Simulation summary

Crystal & Symmetry & System & Method & Result \\
\hline
AlSbO$_{4}$ & #65 & gap: G0W0, wavelength: 589, thickness: 500 & r²SCAN with independent particles and G0W0's gap & spread of the onset of absorption between polarisations 0.87 eV; absorption coefficient at 589 nm 0.00 per μm; limiting solar efficiency of a film 500 nm thick 0.0 %; electronic permittivity by independent particles 3.31; Abbe number 61.7 \\
DyHS & #194 & - & r²SCAN+rVV10 with independent particles and HSE06's gap & spread of the onset of absorption between polarisations 1.00 eV; electronic permittivity by independent particles 6.88; limiting solar efficiency of a film 500 nm thick 5.3 %; absorption coefficient at 589 nm 0.00 per μm \\
BiCrMoO$_{6}$ & #33 & gap: own, wavelength: 589, thickness: 500 & r²SCAN+U with independent particles and r²SCAN+U's gap & spread of the onset of absorption between polarisations 0.01 eV; absorption coefficient at 589 nm 14.23 per μm; limiting solar efficiency of a film 500 nm thick 21.2 %; electronic permittivity by independent particles 7.67 \\
Li$_{2}$Ca$_{7}$Mg$_{12}$P$_{12}$S$_{2}$ & #156 & gap: G0W0, wavelength: 589, thickness: 500 & r²SCAN with independent particles and G0W0's gap & spread of the onset of absorption between polarisations 0.06 eV; absorption coefficient at 589 nm 0.00 per μm; limiting solar efficiency of a film 500 nm thick 0.4 %; electronic permittivity by independent particles 5.98 \\
Nb$_{2}$V$_{4}$O$_{9}$ & #165 & - & r²SCAN+U with independent particles and r²SCAN+U's gap & spread of the onset of absorption between polarisations 0.08 eV; electronic permittivity by independent particles 9.36; absorption coefficient at 589 nm 46.61 per μm; limiting solar efficiency of a film 30 nm thick 18.8 % \\
Ga$_{4}$Ge$_{3}$SiSe$_{4}$ & #164 & - & r²SCAN+D4 with independent particles and HSE06's gap & spread of the onset of absorption between polarisations 1.19 eV; limiting solar efficiency of a film 500 nm thick 26.5 %; electronic permittivity by independent particles 8.63; absorption coefficient at 589 nm 2.26 per μm \\
NaLa$_{2}$FeO$_{6}$ & #14 & - & r²SCAN+U with independent particles and r²SCAN+U's gap & spread of the onset of absorption between polarisations 0.16 eV; electronic permittivity by independent particles 6.45; absorption coefficient at 589 nm 11.23 per μm; limiting solar efficiency of a film 50 nm thick 15.8 % \\
double perovskite Ca$_{2}$FeOsO$_{6}$ & - & - & r²SCAN+U with independent particles and r²SCAN+U's gap & spread of the onset of absorption between polarisations 0.02 eV; electronic permittivity by independent particles 6.68; absorption coefficient at 589 nm 15.36 per μm; limiting solar efficiency of a film 50 nm thick 12.1 % \\